Computed values

| crystal | symmetry | system | theory | remark | result |
|---|---|---|---|---|---|
| MoO2I2(a) → MoO2I(a) + I(a) on the Mo(110) surface with a preadsorbed zinc density of 14.3 atoms/nm² | - | cell cross-section 1.12 nm^2 | optB88-vdW//rev-vdW-DF2 | the same calculation in rev-vdW-DF2 missed its lab check on clean surfaces' barriers | energy of the transition state relative to the gas-phase reactant -1.70 eV; energy of the transition state less that on the clean surface, both relative to the gas 4.15 eV |
| amorphous mixed oxide of indium, gallium and zinc in the atomic proportions 5:1:6 | - | O atom (neighbours In at 2.06 Å (which has 6 O), In at 2.08 Å (5 O), In at 2.14 Å (6 O); 3.62 Å from the defect) at an O vacancy (charge 0; the missing O was bonded to 4 Zn; nearest metals Zn at 1.5 Å, Zn at 1.6 Å, Zn at 1.7 Å, Zn at 2.9 Å and Zn at 3.2 Å) | r2SCAN ΔSCF | not checked against measurements; a learned potential made the glass | core-level O 1s binding-energy shift (relative to its element's mean in the defect-free film) -0.31 eV |
| monoclinic hafnium oxide | - | Si_{Hf}-Cu_{i} associate, charge +3, atom: Si with 5 O at 1.65 to 1.86 Å and 1 Cu at 2.55 Å, part of the defect | PBEsol ΔSCF on r2SCAN geometries | such values missed their lab check; the frozen core may make Si's shifts 10 to 20% too large | core-level Si 2p binding-energy shift (relative to Si on Hf's site at charge 0) 0.84 eV |
| cubic Ir (iridium) | Fm-3m | cleavage along a (111) plane doped with Se at Ir sites, Se coverage 3.91 atoms nm⁻² or 1 per 4 primitive 1×1 cells, no net cell charge, cleavage through a 2.22 Å interlayer gap | r²SCAN | - | traction (at a rigid opening of 0.25 Å) 27.7 GPa; traction (at a rigid opening of 0.45 Å) 31.9 GPa; traction (at a rigid opening of 0.65 Å) 29.4 GPa; traction (at a rigid opening of 0.9 Å) 23.3 GPa; traction (at a rigid opening of 1.4 Å) 12.2 GPa; traction (at a rigid opening of 2.2 Å) 3.75 GPa |
| (0001)-oriented hexagonal La2O3 with a hydroxylated surface carrying 10.0 OH sites per nm² | - | surface O atom (bonded to 4 La; 3.4 Å below the adsorbate-free surface's top heavy atom) beside reacted SiCl4 (split into Cl3Si (on O) and Cl (on La)), surface coverage 0.83 nm⁻² | r2SCAN ΔSCF on r2SCAN+rVV10 geometries | its lab check passed, but had no case like this; one of several forms of this termination; the surface is metastable, as it has a lower form; the substrate's O line converged slowly; other products may be lower | initial-state part of the O 1s shift (relative to the substrate's own line) -0.27 eV |
| hexagonal V2AlC (vanadium aluminum carbide) | P6_3/mmc | vacancy-mediated Ti diffusion, on the Al sublattice, in a pair with one Al vacancy | optB86b-vdW on r2SCAN geometries | not checked against measurements; activation energies built on it missed their lab check | migration barrier (within the (001) plane) 1.01 eV; top of the highest hop in which the guest moves (above the lowest guest-vacancy pair) 1.01 eV |
| hydroxylated α-cristobalite SiO2(101) (single silanols, 4.9 OH/nm²) | - | band of the skeletal bend at N bonded to two C, Hf and Mg (mixed with the Hf-N stretch of N bonded to two C, Hf and Mg; one mode per cell) at the reacting site after the step Mg-O-H* + Hf(NMe2)4 → Mg-O-Hf(NMe2)3* + HNMe2 (earlier: MgCp2 binds at O-H and loses Cp as CpH, then H2O replaces the grafted group's Cp with OH, releasing CpH), supercell cross-section 1.6 nm² | r2SCAN+rVV10 | the product may have lower forms | share of the named motion in the band 27 % |
| tetragonal Os2Al3 | I4/mmm | isolated 2.83 nm thick (001) slab, atomic layers: 20, termination: Al on Os (both faces), unrelaxed first interlayer spacing: 1.26 Å, temperature: 300 K, current direction: [110] | r²SCAN | not checked against measurements | ballistic conductance per width (Fermi level shifted by -0.2 eV) 26.1 G₀/nm; ballistic conductance per width (Fermi level shifted by -0.1 eV) 21.9 G₀/nm; ballistic conductance per width (Fermi level shifted by +0.1 eV) 17.2 G₀/nm; ballistic conductance per width (Fermi level shifted by +0.2 eV) 15.6 G₀/nm |
| diffusion of Ar along the fcc Rh Σ5 (210)[001] symmetric tilt GB | - | - | r²SCAN | this method missed its lab check; may depend on the cell's width | activation energy in the easiest direction minus the bulk's -0.57 eV; activation energy in the easiest direction minus the bulk's, plus the segregation energy -2.90 eV |
| near-interfacial V_Al in an amorphous Al2O3/InGaZnO4 bilayer, both layers amorphous | - | depth in a-Al2O3 = 1.8 Å, relative to interface 1 | TASK | one site in one model; one charge is only metastable; the glass itself may hold the carrier; includes a wider rearrangement of the stack; the same calculation in HSE06 missed its lab check | transition level above valence band of amorphous InGaZnO4 (-1/-3) 0.16 eV; transition level above valence band of amorphous InGaZnO4 (-2/-3) -0.02 eV |
| 4H-silicon carbide | P6_3mc | B_{C}-Be_{Si} associate, 4H polytype, charge -2, spin 1/2, on the hexagonal site of Si and the quasi-cubic site of C, about Cs symmetry, nucleus: C with 3 Si at 1.84 Å and 1 Be at 1.85 Å, 3.13 Å from the atom with the most spin | DD-PBE0 on HSE06 geometries | - | isotropic ¹³C hyperfine coupling a 11.2 MHz; axial ¹³C hyperfine coupling b (A∥ = a + 2b) 2.92 MHz; net spin on the atom (in its Voronoi cell) 0.027 electrons |
| OH_ad on the RhAl(110) facet terminated by both Al and Rh and already bearing O adatoms at an areal density of 8.9 nm⁻² | - | cell cross-section 1.01 nm^2 | rev-vdW-DF2 | the surface itself rearranges; may include a further rebuilding of the surface | net Bader charge on the adsorbate -0.82 e; work function change on adsorption 0.04 eV; highest harmonic wavenumber of the adsorbate 3817 cm-1 |
| orthorhombic antimony selenide | Pnma | C_{Se}, Wyckoff position 4c, coordinated by 3 Sb at an average distance of 2.87 Å | r2SCAN+rVV10 with HSE06 band edges | such peaks were too low in GaN | emission peak if radiative (hole capture at charge +1) 0.42 eV |
| pristine AlN(11-20) | - | neutral Sc atom on Al's site, slab area 1.07 nm² per cell | r2SCAN+rVV10 | its k-points omit Γ, so the gap may be too wide | computed gap of the thin slab with its surface states (with Sc in the fifth atomic layer) 4.04 eV |
| HfZrO4 (HZO) | Pc | La_{Hf}-W_{Hf} associate, polar orthorhombic phase, Hf and Zr in alternate (001) planes, charge -2, spin 3/2, about C1 symmetry, nucleus: O with 1 Hf at 2.01 Å and 2 Zr at 2.02 to 2.15 Å, 2.91 Å from the atom with the most spin | r2SCAN on HSE06 geometries | - | quadrupole coupling eQVzz/h of ¹⁷O -0.97 MHz; net spin on the atom (in its Voronoi cell) 0.027 electrons |
| polar orthorhombic ZrO2 (space group Pca2_1) with 12.5% of the cations replaced by Sc and 6.25% by Mo | - | mechanically free, single Zr26Sc4Mo2O64 SQS, monodomain, long axis as 1, polarization as 3, sign of P taken from the fluorite reference | DFT-LDA | not checked against measurements | elastic constant C11 352 GPa; elastic constant C22 361 GPa; elastic constant C33 358 GPa; elastic constant C23 120 GPa; elastic constant C13 107 GPa; elastic constant C12 136 GPa |
| the aqueous cleavage of the Si-Ge bond of SiH(GeH3)2-GeH3 (a cluster model of SiGe) by acid hydrolysis with H3O⁺ | - | 3 further explicit waters, etchant at 1 mol/L, direct path with no adduct | ωB97M-V/C-PCM//B3LYP-D4 | this method missed its lab check; the change with temperature is unreliable; probably too high, as the hydronium must stay beside the bond; ωB97M-V's barriers for Ge and SiGe are far above those from measured etch rates | log10 of the Eyring rate per bond in s⁻¹ (80 °C, 1 mol/L of etchant) -17.4; log10 of the Eyring rate per bond in s⁻¹ (160 °C, 1 mol/L of etchant) -13.6 |
| an O vacancy near the interface of nitrided SiO2 on the polar faces of 4H-SiC | - | 0.4 Å into the amorphous SiO2 from interface 1, the Si face, (0001), of 4H-SiC against nitrided SiO2, total charge 0, reaction: Si-Si + HCl → Si-Cl + H-Si | HSE06 + transition-state theory with a kT/h prefactor | one path at one site in one model; may include a change elsewhere in the stack; not checked against measurements | log10 of the zero-point-corrected forward rate per second (at 125 °C) 3.3; log10 of the zero-point-corrected forward rate per second (at 400 °C) 7.5; log10 of the zero-point-corrected reverse rate per second (at 125 °C) -8.9; log10 of the zero-point-corrected reverse rate per second (at 400 °C) 0.2 |
| amorphous Al2O3 with 7.2 OH per nm² | - | N atom (bonded to 2 C and Mo) of intact adsorbed Mo(NtBu)2(NMe2)2, coverage 0.45 per nm² | r2SCAN ΔSCF on r2SCAN+rVV10 geometries | not checked against measurements; one small patch, and a learned potential made the glass; the surface is metastable, as it has a lower form; at best metastable, as a reacted form is lower; a bond of the surface opens | core-level N 1s binding-energy shift (relative to N bonded to 2 C and Mo in gaseous Mo(NtBu)2(NMe2)2) 0.55 eV; initial-state part of the N 1s shift (relative to N bonded to 2 C and Mo in gaseous Mo(NtBu)2(NMe2)2) 1.39 eV; final-state (screening) part of the N 1s shift (relative to N bonded to 2 C and Mo in gaseous Mo(NtBu)2(NMe2)2) -0.84 eV |
| a free-standing (100) film of 6 cation layers cut from α-PbO2-type (Pbcn) GeO2 | - | indexed on a 4.3 × 5.3 × 4.8 Å cell, with 1 H2O taken up on each face per 25 Å² cell | r2SCAN+rVV10 | not checked against measurements; sensitive to the arrangement of H; the k-mesh can miss a band edge | ionisation energy (mean of both faces) 7.98 eV; electron affinity (mean of both faces) 4.97 eV; computed band gap (counting any surface states) 3.02 eV |
| dissociation of adsorbed Si3H8 into adsorbed SiH3SiH2 and SiH3 on the Si-terminated (111) surface of C54 TiSi2 carrying 15.4 F atoms per nm² | - | cell cross-section 1.36 nm^2 | r2SCAN+rVV10//rev-vdW-DF2 | the same calculation in rev-vdW-DF2 missed its lab check on clean surfaces' barriers; the layer has a lower arrangement that the search missed; the surface itself rearranges; counts from the reactant's rearranged layer; the top may be too high, as its layer is in a higher form than the reactant's; may include a further rebuilding of the surface; only an estimate, as no saddle converged; it binds differently on the clean surface | energy of the transition state less that on the clean surface, both relative to the gas 2.88 eV |
| B4 zinc oxide | - | Cu_{Zn}-Na_{Zn} associate, charge 0, spin 1, about Cs symmetry, nucleus: Na with 4 O at 2.17 to 2.25 Å, part of the defect, 3.17 Å from the atom with the most spin | HSE | the isotropic part lacks core polarization | isotropic ²³Na hyperfine coupling a -0.79 MHz; axial ²³Na hyperfine coupling b (A∥ = a + 2b) 0.72 MHz |
| oxidative addition reaction Mo(CH2CHCHCH2)2 + HCl → MoH(CH2CHCHCH2)2Cl in the gas phase | - | - | PW6B95-D3(BJ)//ωB97X-D3(BJ) | the same calculation in ωB97M-V missed its lab check on transition metals' reaction enthalpies; a species has a lower, rearranged form | reaction enthalpy at 298 K -171.4 kJ/mol |
| wurtzite AlN | P63mc | Sc on Al's site next to a vacancy of N, charge -2, spin 1/2, about C1 symmetry, nucleus: Al with 3 N at 1.93 to 1.96 Å, 2.77 Å from the atom with the most spin | DD-PBE0 on HSE06 geometries | the isotropic part lacks core polarization | isotropic ²⁷Al hyperfine coupling a -23.3 MHz; axial ²⁷Al hyperfine coupling b (A∥ = a + 2b) 5.65 MHz |
| cubic PtAl2 (platinum dialuminide) | Fm-3m | N at a vacancy of Pt near Pt on Al's site | RPBE | not checked against measurements | formation energy relative to that of interstitial N next to a vacancy of Al -0.41 eV |
| amorphous In-Ga-Zn oxide (In:Ga:Zn = 3:2:1) | - | O atom (bonded to 3 In and 1 Ga at 1.90 to 2.32 Å), defect-free, quenched sample 4 | LAK on r2SCAN geometries | such values missed their lab check; a learned potential made the glass | quadrupole coupling C_Q of ¹⁷O 4.39 MHz |
| rearranged form of bare β-Si3N4(0001) | - | one impact of a neutral 25 eV O atom, incident along the normal, aimed at a point 0.1 Å from the highest Si atom, on a line that passes 0.10 Å from Si 0.6 Å below the top and 1.66 Å from N at the top, slab at 0 K, depths below the host's highest atom, negative above it | r2SCAN molecular dynamics | one trajectory, not a mean | kinetic energy of the slab (at 28.7 fs) 10.94 eV; kinetic energy of the slab (at 39.3 fs) 5.68 eV; kinetic energy of the slab (at 49.4 fs) 5.00 eV; kinetic energy of the slab (at 90 fs) 4.47 eV; kinetic energy of the slab (at 214.1 fs) 5.34 eV |
| zinc-blende CdTe | F-43m | vacancy of Cd next to interstitial H, charge -1, atom: Cd with 4 Te at 2.79 to 2.87 Å, 4.5 Å from the defect | r²SCAN | - | Bader charge of Cd (ground state) 0.59 e; change in the Bader charge of Cd (from the perfect crystal) -0.01 e |
| amorphous In-Ga mixed oxide with a molar In-to-Ga ratio of 1:5 | - | O atom (neighbours Ga at 1.88 Å (which has 4 O), Ga at 2.04 Å (4 O), Ga at 2.04 Å (4 O), In at 2.19 Å (6 O); 2.34 Å from the defect) at interstitial H (charge -1; as H on metal; nearest metals Ga at 1.6 Å, Ga at 1.9 Å, Ga at 2.6 Å, Ga at 2.9 Å and Ga at 3.0 Å) | LAK ΔSCF on r2SCAN geometries | not checked against measurements; a learned potential made the glass; usually not the lowest form at this charge; without the cell's charged background, about 0.2 eV higher per unit of positive charge | core-level O 1s binding-energy shift (relative to its element's mean in the defect-free film) 0.22 eV |
| an O vacancy with added N near the interface of amorphous Hf0.5Zr0.5O2 on amorphous SiO2 | - | 1.2 Å into the amorphous Hf0.5Zr0.5O2 from interface 1 | HSE | one site in one model; the defect moves or rebonds away from this site; its depth differs with its charge; this method missed its lab check | isotropic N-14 hyperfine coupling of the atom with the most spin (charge state +2) 22.0 MHz |
| amorphous Ga-Zn mixed oxide with a molar Ga-to-Zn ratio of 2:1 | - | Ga atom (bonded to 4 O; 3.71 Å from the defect) at interstitial H (charge -1; as a hydroxyl; nearest metals Zn at 2.3 Å, Ga at 2.4 Å, Ga at 2.5 Å, Ga at 2.7 Å and Ga at 2.8 Å) | HSE06 on r2SCAN geometries | such values missed their lab check; a learned potential made the glass; metals trap two of the electrons; includes a lasting rearrangement of the glass | quadrupole coupling C_Q of ⁷¹Ga 22.8 MHz |
| gas-phase protolysis SiH(N(CH3)2)3 + N2H4 → SiH(N(CH3)2)2(NHNH2) + HN(CH3)2 | - | - | PW6B95-D3(BJ)//ωB97X-D3(BJ) | the same calculation in ωB97M-V missed its lab check on activation energies | activation enthalpy at 298 K (from separated reactants, singlet path) 102.5 kJ/mol |